* Hg4CdSeTe4 (space group No. 44), -3% biaxial strain in the (001) plane: r²SCAN average volume per atom 33.4 Å³ per atom